formula & space group & case & functional & formation energy [eV atom⁻¹] & measured \\
\hline
Bi5AlTiSi5O21 & P1 & - & B3LYP & -2.36 & - \\
LaPb7 & P4/mmm, #123 & - & r2SCAN & -0.23 & - \\
Ac3AsS3 & R3c & - & r2SCAN & -2.32 & - \\
Ag3CrF6 & R-3c & - & r2SCAN & -1.94 & - \\
TaNi2Pt & I4/mmm, #139 & - & r2SCAN & -0.48 & - \\
lanthanum(III) tungstate (La2W3O12) & C2/c, #15 & - & r2SCAN & -2.87 & formation enthalpy = -4540 kJ/mol \\
diantimony tritelluride (Sb2Te3) & P2_1/m, #11 & - & r2SCAN+D4 & -0.13 & Sb2Te3 (rhombohedral, R-3m): formation enthalpy = -56.5 kJ/mol (298 K) \\
calcite-type strontium carbonate & - & - & HSE06 & -2.34 & SrCO3 (strontianite, Pnma): formation enthalpy = -1218 kJ/mol (298 K) \\
Tl2Cd2GaTa3O14 & C2/m, #12 & - & r2SCAN+rVV10 & -2.19 & - \\
CuZn6Be6SnS14 & R3 & - & r2SCANh & -0.95 & - \\
tantalum disulphide (TaS2) & P6_3mc, #186 & - & r2SCAN+rVV10 & -1.18 & TaS2 (phase not stated): formation enthalpy = -354 kJ/mol, or -1.223 eV/atom (298.15 K) \\
Lu2VO4(AsO4) & I-4m2, #119 & - & r2SCAN+rVV10 & -2.96 & - \\
Ta2WB2C2 & P-6m2, #187 & - & r2SCAN & -0.55 & - \\
TlRhGeSeS3 & R-3 & - & r2SCAN & -0.49 & - \\
Ti19N21 & Cm, #8 & - & r2SCAN & -1.84 & - \\
LiAg5Br6 & P3m1, #156 & ISPIN = 1 & r2SCAN+D4 & -0.60 & - \\
ZrVBi & I4/mmm, #139 & - & r2SCAN+rVV10 & -0.22 & - \\
MgPt2Te2 & R-3m & - & r2SCAN & -0.45 & - \\
chalcopyrite MgSiSb2 & - & - & r2SCAN+rVV10 & -0.10 & - \\
PtIrO4 & Cmmm & - & r2SCAN & -0.76 & - \\
Y3BiO3 & Pm-3n, #223 & - & r2SCAN & -2.98 & - \\
Ta4HgC2PS2 & P-6m2, #187 & - & r2SCAN & -0.87 & - \\
FeTi5Sn2O16 & Pmmm, #47 & - & r2SCAN+U & -2.67 & - \\
thorium tritelluride (ThTe3) & P2_1/m, #11 & - & vdW-DF-cx & -0.94 & - \\
Mn2FeOs2Ir & Pmma & - & r2SCAN & -0.14 & - \\
Sr4Al6WO16 & I-43m, #217 & - & r2SCAN & -3.21 & - \\
LiTlO & Pnma, #62 & - & r2SCAN & -1.25 & - \\
CsKZnPH & Cmc21 & - & r2SCAN & -0.43 & - \\
TaNb8C3P5SBr & R3m, #160 & - & r2SCAN+D4 & -0.99 & - \\
AcSc15Te16 & P-3m1, #164 & - & r2SCAN+rVV10 & -1.34 & - \\
Hf11MoN16 & P2, #3 & - & HSEsol & -1.64 & - \\
Nd6Y6B5I49 & C2, #5 & - & r2SCAN & -1.21 & - \\